First-principles data

Task: estimate the DFT-r2SCAN result for trigonal AlNiSi2 (P3m1).
Answer: net magnetic moment 0.0 μB/atom

Task: estimate the PET-MAD, harmonic (on a structure that the potential relaxed and DFT didn't) result for tetragonal Ta2CaH6 (I4/mmm) (element: H).
Answer: lowest optical phonon at Γ (negative if imaginary) by a learned potential 137 cm⁻¹, highest phonon at Γ without the LO shift by a learned potential 1413 cm⁻¹, lowest phonon among the waves that double the cell (negative if imaginary) by a learned potential 54 cm⁻¹, most imaginary phonon (negative, or 0 if there is none) by a learned potential 0 cm⁻¹, top of the phonon spectrum by a learned potential 1416 cm⁻¹ and mean phonon frequency by a learned potential 876 cm⁻¹

Task: estimate the r2SCAN with spin-orbit coupling result for orthorhombic NbOF3 (Fmmm).
Answer: spin splitting at the valence edge in r2SCAN 0.000 meV, Rashba coefficient of the valence edge in r2SCAN 0.00 eV Å, spin splitting at the conduction edge in r2SCAN 0.000 meV, Rashba coefficient of the conduction edge in r2SCAN 0.00 eV Å and valley splitting of the valence edge in r2SCAN 0.000 meV

Q: What does DFT-HSE06 give for tetragonal TlNaS (P4/nmm) (remark: without LO-TO splitting)?
A: The highest zone-center phonon frequency is 201 cm-1.